DFT results

Formula & Space group & Theory & Mode-averaged Gruneisen parameter ⟨γ⟩ at room temperature calculated with r²SCAN+U & r2SCAN+U thermal pressure coefficient at room temperature [MPa/K] \\
\hline
orthorhombic PtTiO$_4$ & Cmmm & r2SCAN+U, quasi-harmonic to first order & 1.12 & 3.13 \\